Calculated properties

1. MnP-type SnPd: DFT (LDA) density of states N(E) averaged over approximately EF ± 0.4 eV 0.276 states/eV per atom
2. In3Sc6CdMg2 in C2/m: DFT-PBEsol calculated band-gap energy 0.00 eV